Simulation summary

crystal & symmetry & system & theory & remark & CBM depth below vacuum [eV] \\
\hline
cubic Ca2Sn & Fm-3m & (110) surface, 10.6 Å film & hybrid DFT (HSE06) & - & 2.72 \\
BaCuBSe3 & C2/m & (100)-oriented surface, slab thickness = 5.1 Å & hybrid DFT (HSE06) & - & 2.69 \\
magnesium orthosilicate (Mg2SiO4) & Fddd & (001)-oriented surface, slab thickness = 8.1 Å & hybrid DFT (HSE06) & - & 2.94 \\
FrCuAs & C2/m & (110)-oriented surface, slab thickness = 11.9 Å & r2SCAN+SOC & - & 3.70 \\
Hf5Se6Te4 & Cm & atomically thin sheet, thickness 1 layer & vdW-DF2 & - & 5.06 \\
Pb4SnS4Te & R3m & (11-20)-oriented surface, slab thickness = 8.5 Å & rSCAN & doubtful: the cells may differ in a second way, such as a distortion that only some of them made, so their differences needn't come from the stated change & 3.28 \\
CuGeP2 & - & film with its surfaces parallel to the (110) planes, approximately 8 Å thick, indexed in the ordered unit cell, with Sb on the outermost P sites & HISS & doubtful & 5.04 \\
CdIn2GeAs4 & I-42m & (100)-oriented surface, slab thickness = 9.0 Å & DFT (r2SCAN) & - & 4.53 \\
SrBeSbH & P3m1 & (11-20)-oriented surface, slab thickness = 16.8 Å & r2SCAN+D3(BJ)-ATM & - & 2.99 \\
Hg3ZrSe2Br6 & P21/c & (001)-oriented surface, slab thickness = 13.5 Å & DFT (r2SCAN) & - & 4.32 \\
CsLaTe2 & R-3m & (11-20) surface, 7.0 Å film & DFT (r2SCAN) & - & 2.56 \\
HgZnSSe & P2221 & (110) surface, 16.3 Å film & AM05 & - & 4.40 \\
Ba4SbTe2Br & I4/mmm & (100)-oriented surface, slab thickness = 3.4 Å & HISS & - & 1.98 \\
In3Ga3SeTe5 & Cm & sheet, 2 layers & HISS & doubtful & 3.50 \\
Pb5Se2Te3 & Immm & (100)-oriented surface, slab thickness = 8.9 Å & hybrid DFT (HSE06) & doubtful: the cells may differ in a second way, such as a distortion that only some of them made, so their differences needn't come from the stated change & 3.56 \\
SnGeSe4 & - & atomically thin sheet & WC & - & 5.54 \\
MgAgCl3 & P-31m & (10-10) surface, 22.7 Å film & N12 & - & 3.92 \\
In2PSb & - & (110) film, about 9 Å thick, with As for the outermost P & hybrid DFT (HSE06) & - & 3.61 \\
In4GaP4As & Imm2 & (100) surface, 4.1 Å film & DFT (r2SCAN) & - & 3.88 \\
cadmium hexafluorozirconate (CdZrF6) & Fm-3m & (001)-oriented surface, slab thickness = 8.4 Å & WC & - & 4.22 \\
BaWN3 & C2/m & (010) surface, 7.7 Å film & hybrid DFT (HSE06) & - & 1.56 \\
Hf3ZrSeTe7 & - & atomically thin sheet & DFT (r2SCAN) & - & 4.82 \\
Cs2ScCoBr6 & P-3m1 & (10-10)-oriented surface, slab thickness = 6.6 Å & DFT (PBEsol) & - & 2.33 \\
half-Heusler TiIrAs & - & (110)-oriented surface, slab thickness = 8.3 Å & DFT (r2SCAN) & - & 4.19 \\
SrGeV2O8 & C2/m & (110)-oriented surface, slab thickness = 9.2 Å & SCAN & - & 5.55 \\
Sn2S3Se & - & Sb substituting for Se in a sheet, 1 in 6 & DFT (r2SCAN) & doubtful & 5.78 \\
barium zincate (BaZnO2) & Pna21 & (010)-oriented surface, slab thickness = 7.3 Å & DFT (PBEsol) & - & 2.03 \\
Ba2SbSnP & P21/m & (100)-oriented surface, slab thickness = 7.4 Å & TM & - & 2.47 \\
AgZnGaTe3 & Cm & (010) surface, 6.5 Å film & HSE12 & - & 3.74 \\
MgCdS2 & P-4m2 & (100)-oriented surface, slab thickness = 14.2 Å & DFT (r2SCAN) & - & 3.77 \\
PtPd3Se8 & C2/m & sheet, 1 layer & DFT (LDA) & - & 5.13 \\
YSc2InN4 & Imma & (110) surface, 9.2 Å film & hybrid DFT (HSE06) & - & 1.96 \\